Calculated properties

clean Mo(100) surface after addition of 7.6 N/nm², recoil ejection of N from the surface, kick along the outward normal to the N atom, which has 4 N-Mo bonds to the surface and lies 0.03 Å below the highest atom, 0.79 nm² cell at 0 K, one trajectory after a recoil of 7.563 eV / r2SCAN molecular dynamics / strongest attractive force pulling the nitrogen atom back towards the surface: 4.61 eV/Å / vertical rise Δz of N at maximum force: 1.24 Å / θ_exit (from the surface normal, as the N comes clear): 31 deg / kinetic energy of N parallel to the surface at the moment of escape: 0.10 eV / slab kinetic energy as the N atom clears the surface: 0.32 eV / max. displacement in the slab as the N gets clear: 0.22 Å